Simulation summary

## Hf3VS2Se6 (P3m1)
HSE06+D3(BJ) results
remark: doubtful: it includes the strain energy of another functional's geometry
formation energy: -1.40 eV/atom